Simulation summary

- 2H-aluminium nitride, (Mg$_{Al}$ + C$_{N}$) complex, charge -1, spin 1/2, about C3v symmetry, nucleus: Al with 4 N at 1.88 to 1.90 Å, 4.25 Å from the atom with the most spin, mean of 6 alike: PBEsol on HSE06 geometries ²⁷Al nuclear quadrupole coupling constant (NQCC) 1.78 MHz, N↑ − N↓ in the atom's Voronoi cell 0.003 electrons
- alpha-aluminium oxide, (La$_{Al}$ + C$_{Al}$) complex, charge 0, spin 1/2, about C1 symmetry, nucleus: Al with 6 O at 1.76 to 2.05 Å, 2.44 Å from the atom with the most spin: r2SCAN on HSE06 geometries ²⁷Al nuclear quadrupole coupling constant (NQCC) -8.01 MHz, N↑ − N↓ in the atom's Voronoi cell 0.004 electrons